First-principles data

Formula  Case  Method  Remark  Result
Zr substituting for Al at the Σ5 (210)[001] symmetric tilt grain boundary in CsCl-type NiAl  one Zr atom per 0.37 nm² of boundary, pulled along its normal at 0 K with the lateral lattice held, 88-site bicrystal 5.7 Å across at its narrowest with boundaries 14 Å apart, strain counted from the clean bicrystal's length, tension positive  RPBE  -  normal traction at 0% strain -1.4 GPa; normal traction at 3% strain 4.5 GPa; normal traction at 6% strain 8.9 GPa; normal traction at 9% strain 12.5 GPa; normal traction at 12% strain 15.3 GPa; normal traction at 13.5% strain 16.3 GPa
substitutional Ru at the Σ5(310)[001] symmetric tilt grain boundary in fcc Cu  one Ru per 0.20 nm² of grain boundary, 0 K tensile test along the boundary normal without Poisson contraction, 40-site bicrystal, smallest width 3.6 Å, boundary separation 12 Å, strain referenced to the pristine bicrystal length, tensile positive  DFT-r2SCAN  not fully relaxed  normal traction at 21% strain 12.0 GPa; normal traction at 24% strain 11.6 GPa
hcp Ru symmetric tilt grain boundary with boundary plane (10-15) and tilt axis [1-210]  uniaxial strain along the GB normal at 0 K with no lateral strain, 60-site bicrystal supercell, shortest dimension 2.7 Å, 12 Å between GBs, E_cut = 450 eV, zero strain at the clean bicrystal length, positive in tension  DFT-r2SCAN  -  normal traction at 0% strain 0.0 GPa; normal traction at 3% strain 13.1 GPa; normal traction at 6% strain 22.8 GPa; normal traction at 9% strain 28.6 GPa; normal traction at 9.75% strain 29.3 GPa